[r2SCAN meta-GGA] BiGaWO6 (space group P-31c): Ga 4p PDOS per atom integrated over occupied states = 0.7, Ga 4p-band center vs. VBM (occupied states) = -4.75 eV, W 5d PDOS per atom integrated over occupied states = 3.0, W 5d-band center vs. VBM (occupied states) = -5.14 eV, O 2p PDOS per atom integrated over occupied states = 4.9, O 2p-band center vs. VBM (occupied states) = -3.36 eV
[r2SCAN meta-GGA] monoclinic Rb2PaF7 (space group C2/c): F 2p PDOS per atom integrated over occupied states = 5.5, F 2p-band center vs. VBM (occupied states) = -1.28 eV
[r2SCAN meta-GGA] tetragonal Hf2AlGe4 (space group P-4m2): Ge 4p PDOS per atom integrated over occupied states = 2.8, centre of gravity of the occupied Ge 4p states with respect to the Fermi energy = -3.17 eV
[r2SCAN meta-GGA] orthorhombic Nb12PdAl3 (space group Pmmm): Nb 4d PDOS per atom integrated over occupied states = 4.3, centre of gravity of the occupied Nb 4d states with respect to the Fermi energy = -1.93 eV, Pd 4d PDOS per atom integrated over occupied states = 9.0, centre of gravity of the occupied Pd 4d states with respect to the Fermi energy = -4.20 eV, Al 3p PDOS per atom integrated over occupied states = 2.2, centre of gravity of the occupied Al 3p states with respect to the Fermi energy = -2.55 eV
[r2SCAN meta-GGA] monoclinic Mg2AuGa (space group P21/m): Au 5d PDOS per atom integrated over occupied states = 9.7, centre of gravity of the occupied Au 5d states with respect to the Fermi energy = -5.34 eV, Ga 4s PDOS per atom integrated over occupied states = 1.6, centre of gravity of the occupied Ga 4s states with respect to the Fermi energy = -6.44 eV, Ga 4p PDOS per atom integrated over occupied states = 3.3, centre of gravity of the occupied Ga 4p states with respect to the Fermi energy = -2.90 eV
[r2SCAN meta-GGA] Sr2In5Sn4 (space group C2/m): Sn 5p PDOS per atom integrated over occupied states = 2.8, centre of gravity of the occupied Sn 5p states with respect to the Fermi energy = -2.50 eV
[r2SCAN meta-GGA] tetragonal Sc5Ru4Pt (space group P4/mmm): Sc 3d PDOS per atom integrated over occupied states = 1.8, centre of gravity of the occupied Sc 3d states with respect to the Fermi energy = -1.93 eV, Ru 4d PDOS per atom integrated over occupied states = 7.6, centre of gravity of the occupied Ru 4d states with respect to the Fermi energy = -1.68 eV, Pt 5d PDOS per atom integrated over occupied states = 9.0, centre of gravity of the occupied Pt 5d states with respect to the Fermi energy = -3.68 eV
[r2SCAN meta-GGA] Hg3ZrSe2F6 (space group P-3m1): Hg 5d PDOS per atom integrated over occupied states = 9.9, Hg 5d-band center vs. VBM (occupied states) = -4.66 eV, Zr 4d PDOS per atom integrated over occupied states = 1.5, Zr 4d-band center vs. VBM (occupied states) = -3.33 eV, Se 4p PDOS per atom integrated over occupied states = 4.6, Se 4p-band center vs. VBM (occupied states) = -1.12 eV
[r2SCAN+rVV10] monoclinic Pd2PtTe6 (space group C2/m): Te 5p PDOS per atom integrated over occupied states = 4.1, centre of gravity of the occupied Te 5p states with respect to the Fermi energy = -3.26 eV
[r2SCAN+rVV10] orthorhombic C4H4CuN4O6 (space group Pmna): N 2p PDOS per atom integrated over occupied states = 2.5, N 2p-band center vs. VBM (occupied states) = -6.54 eV, H 1s PDOS per atom integrated over occupied states = 0.6, H 1s-band center vs. VBM (occupied states) = -6.25 eV
[r2SCAN meta-GGA] orthorhombic ordered Hf0.25Zr0.75Ru (space group Pmmm): Hf 5d PDOS per atom integrated over occupied states = 2.8, centre of gravity of the occupied Hf 5d states with respect to the Fermi energy = -3.02 eV, Zr 4d PDOS per atom integrated over occupied states = 2.9, centre of gravity of the occupied Zr 4d states with respect to the Fermi energy = -3.00 eV, Ru 4d PDOS per atom integrated over occupied states = 7.4, centre of gravity of the occupied Ru 4d states with respect to the Fermi energy = -2.84 eV
[r2SCAN+U] monoclinic Na2Co(NO3)4 (space group P21/c): Co 3d PDOS per atom integrated over occupied states = 7.2, Co 3d-band center vs. VBM (occupied states) = -2.30 eV, N 2p PDOS per atom integrated over occupied states = 1.8, N 2p-band center vs. VBM (occupied states) = -7.91 eV, O 2p PDOS per atom integrated over occupied states = 4.5, O 2p-band center vs. VBM (occupied states) = -3.38 eV
[r2SCAN meta-GGA] cubic Y2Pd6P (space group Fm-3m): Y 4d PDOS per atom integrated over occupied states = 1.8, centre of gravity of the occupied Y 4d states with respect to the Fermi energy = -3.61 eV, Pd 4d PDOS per atom integrated over occupied states = 9.3, centre of gravity of the occupied Pd 4d states with respect to the Fermi energy = -3.81 eV, P 3p PDOS per atom integrated over occupied states = 3.6, centre of gravity of the occupied P 3p states with respect to the Fermi energy = -5.54 eV
[r2SCAN meta-GGA] monoclinic ScGeF7 (space group P21/m): F 2p PDOS per atom integrated over occupied states = 5.6, F 2p-band center vs. VBM (occupied states) = -2.00 eV
[r2SCAN+U] cubic Mn2Rh2O7 (space group Fd-3m): Mn 3d PDOS per atom integrated over occupied states = 5.0, centre of gravity of the occupied Mn 3d states with respect to the Fermi energy = -3.30 eV, Rh 4d PDOS per atom integrated over occupied states = 6.8, centre of gravity of the occupied Rh 4d states with respect to the Fermi energy = -3.50 eV, O 2p PDOS per atom integrated over occupied states = 4.9, centre of gravity of the occupied O 2p states with respect to the Fermi energy = -3.76 eV
[r2SCAN+U] CeTiO3Br (space group C2/m): O 2p PDOS per atom integrated over occupied states = 4.8, O 2p-band center vs. VBM (occupied states) = -4.52 eV, Br 4p PDOS per atom integrated over occupied states = 5.4, Br 4p-band center vs. VBM (occupied states) = -3.67 eV
[r2SCAN meta-GGA] tetragonal La2Pd4ZnSb3 (space group P-4m2): La 5d PDOS per atom integrated over occupied states = 2.2, centre of gravity of the occupied La 5d states with respect to the Fermi energy = -2.36 eV, La 4f PDOS per atom integrated over occupied states = 0.2, centre of gravity of the occupied La 4f states with respect to the Fermi energy = -1.80 eV, Pd 4d PDOS per atom integrated over occupied states = 9.4, centre of gravity of the occupied Pd 4d states with respect to the Fermi energy = -3.44 eV
[r2SCAN meta-GGA] orthorhombic La2Rh8As (space group Amm2): La 5d PDOS per atom integrated over occupied states = 2.0, centre of gravity of the occupied La 5d states with respect to the Fermi energy = -2.50 eV, La 4f PDOS per atom integrated over occupied states = 0.2, centre of gravity of the occupied La 4f states with respect to the Fermi energy = -1.66 eV, Rh 4d PDOS per atom integrated over occupied states = 8.2, centre of gravity of the occupied Rh 4d states with respect to the Fermi energy = -2.41 eV
[r2SCAN meta-GGA] orthorhombic YSn4 (space group Imma): Y 4d PDOS per atom integrated over occupied states = 2.2, centre of gravity of the occupied Y 4d states with respect to the Fermi energy = -2.69 eV, Sn 5s PDOS per atom integrated over occupied states = 1.5, centre of gravity of the occupied Sn 5s states with respect to the Fermi energy = -7.09 eV, Sn 5p PDOS per atom integrated over occupied states = 2.5, centre of gravity of the occupied Sn 5p states with respect to the Fermi energy = -3.18 eV
[r2SCAN meta-GGA] hexagonal NiCu (space group P-6m2): Ni 3d PDOS per atom integrated over occupied states = 8.9, centre of gravity of the occupied Ni 3d states with respect to the Fermi energy = -1.67 eV, Cu 3d PDOS per atom integrated over occupied states = 9.8, centre of gravity of the occupied Cu 3d states with respect to the Fermi energy = -2.92 eV
[r2SCAN meta-GGA] Ca5In2Ge (space group I4/mcm): Ge 4p PDOS per atom integrated over occupied states = 4.1, centre of gravity of the occupied Ge 4p states with respect to the Fermi energy = -1.38 eV
[r2SCAN meta-GGA] tetragonal Sr2Pd4In3Sb (space group P-4m2): Sb 5s PDOS per atom integrated over occupied states = 1.6, centre of gravity of the occupied Sb 5s states with respect to the Fermi energy = -9.72 eV, Sb 5p PDOS per atom integrated over occupied states = 3.6, centre of gravity of the occupied Sb 5p states with respect to the Fermi energy = -3.23 eV
[r2SCAN meta-GGA] trigonal Ag4Zn7Ga (space group P-3m1): Ag 4d PDOS per atom integrated over occupied states = 9.9, centre of gravity of the occupied Ag 4d states with respect to the Fermi energy = -5.36 eV, Zn 3d PDOS per atom integrated over occupied states = 10, centre of gravity of the occupied Zn 3d states with respect to the Fermi energy = -7.81 eV, Ga 4s PDOS per atom integrated over occupied states = 1.4, centre of gravity of the occupied Ga 4s states with respect to the Fermi energy = -5.94 eV
[r2SCAN+U] orthorhombic Ni2MnIrO8 (space group Cmmm): O 2p PDOS per atom integrated over occupied states = 4.9, centre of gravity of the occupied O 2p states with respect to the Fermi energy = -3.70 eV